How well do first-principles methods describe K2MnO4 (Pnma)?

### Density
| source | value | notes |
|---|---|---|
| experiment | 2.8 g/cm³ | 296 K |
| r²SCAN | 2.86 g/cm³ | calculated |
| r2SCANh | 2.88 g/cm³ | calculated |
| r2SCAN+U | 2.86 g/cm³ | calculated |